Crystal & Symmetry & Functional & Result \\
\hline
Bi3 Cl1 O2 S1 Se1 & I4mm, no. 107 & r²SCAN & magnetization M 0.0 μB per atom \\
V3W5Cu2 & P4/nmm & r²SCAN & largest site-resolved magnetic moment 1.46 μB; magnetic energy difference ΔE = E_other − EFM (lowest-energy other order) -70 meV per magnetic atom \\